Q: What does optB88-vdW//r2SCAN+rVV10 give for (cyclopentadienyl)tris(dimethylamido)zirconium adsorbed on a full inhibitor layer of (dimethylamino)trimethylsilane (bound by SiMe3(NMe2) + H* → SiC3H9* + C2H7N; 2.5 per nm²) on amorphous HfO2 surface with an OH density of 6.7 nm⁻² (1.19 nm² cell) (remark: not checked against measurements; one patch of a glass that a learned potential made)?
A: The molecular adsorption energy (negative if bound) is -1.09 eV.

Task: estimate the transition-state theory on rev-vdW-DF2//r2SCAN+rVV10 result for Mo(CO)6 adsorbed on a full inhibitor layer of trimethoxy(phenyl)silane (bound by SiPh(OMe)3 → SiC8H11O2* + CH3O*; 1.1 per nm²) on bare (100) face of TiN (1.78 nm² cell, gas at 10 Pa) (remark: not checked against measurements; with estimated vibrations).
Answer: log₁₀ of the equilibrium fractional surface coverage of the undissociated molecule at 250 °C, reactions excluded -7.0